First-principles data

Compound & Symmetry & Theory & Remark & Formation energy [eV atom⁻¹] & observed \\
\hline
TiVS$_{2}$Te$_{2}$ & P$\bar{6}$m2 & HSE06 & doubtful: it includes the strain energy of another functional's geometry & -0.86 & - \\
Pd3NiSi2 & P-4m2 & GGA-PBEsol & - & -0.58 & - \\
Li$_{2}$SiO$_{3}$ & Cc & r2SCAN+D3(BJ)-ATM & doubtful: it includes the strain energy of another functional's geometry & -2.73 & Li2SiO3 (Cmc21): formation enthalpy = -1648.1 kJ/mol (298 K) \\
KHg$_{2}$InSe$_{4}$ & I222 & r2SCAN+D3(BJ)-ATM & - & -0.68 & - \\
PbZn$_{3}$Te$_{4}$ & P$\bar{4}$3m & MACE-MPA-0 (machine-learned potential) & - & -0.34 & - \\
Zr$_{2}$RuZn & P4/mmm & r²SCAN & - & -0.49 & - \\
Ga4PAsSb2 & P-4m2 & WC & - & -0.18 & - \\
Y4RuNi3 & P4/mmm & r2SCAN+rVV10 & - & -0.35 & - \\
Lu2Mn3NiSn4 & C222 & LDA & doubtful: it includes the strain energy of another functional's geometry & -0.03 & - \\
Ag4Pd4Ge & I4/mmm & GGA-PBEsol & - & -0.11 & - \\
Sr$_{3}$Y$_{4}$O$_{9}$ & R3 & SevenNet-l3i5 (machine-learned potential) & - & -3.20 & - \\
LiRhSe$_{2}$ & R3m & rSCAN & doubtful: it includes the strain energy of another functional's geometry & -0.80 & - \\